## thermal ALD of Ru on Ru(0001) from Ru(CH3)Cp(CO)2, then CH3OH, doses: 10 Pa for 2 s then 100 Pa for 10 s, with 5 s purges
a mean-field microkinetic model on RPBE//rev-vdW-DF2 (worse than guessing on published processes) results
remark: this model missed its lab check; the model has no sink for the precursor's carbon, so any that stays limits growth; no growth of Ru, with solid C favoured; that may be false, as this functional puts deposition too far uphill; not yet steady
net Ru growth per cycle at 100 °C: 0.011 atoms/nm²

## thermal ALD growth of RuSi by alternating exposure of Ru/Si-terminated CsCl-type RuSi(110) to RuCl4 and then SiH3N(CH3)2, doses: 10 Pa for 2 s then 100 Pa for 10 s, with 5 s purges
a mean-field microkinetic model on optB88-vdW//rev-vdW-DF2 (worse than guessing on published processes) results
remark: this model missed its lab check; growth from the precursor alone may be false; some by-products' volatility is assumed; saturation is unsure, as dense layers rebuild the surface; self-limited growth, off the film's composition, with solid C favoured; not yet steady
net Ru growth per cycle at 100 °C: 0.16 atoms/nm²
net Si growth per cycle at 100 °C: 0.24 atoms/nm²